Calculated properties

Task: estimate the r²SCAN+rVV10 with independent particles and HSE06's gap, where absorption reaches 1 per μm result for CdCuAsSe4 (I-4, No. 82).
Answer: photon energy at which the absorption coefficient reaches 1 μm⁻¹ 1.19 eV

Q: What does r²SCAN+rVV10 give for Cu2ZrSeI4 (I4)?
A: The net spin moment is 0.00 Bohr magnetons per atom.